Calculated properties

When 6-layer AbACaCAbABcBCaCAbA WS2 (stacking order: bottom → top, anions: uppercase) is calculated with r2SCAN+rVV10 (remark: not checked against measurements), the mean electrostatic potential at layer 5's atoms minus layer 4's (from the bottom) is -55.4 mV, the electron transfer upward from layer 4 to layer 5 is 1.69 ×10¹² cm⁻², the mean electrostatic potential at layer 6's atoms minus layer 5's (from the bottom) is -60.4 mV and the electron transfer upward from layer 5 to layer 6 is 1.70 ×10¹² cm⁻².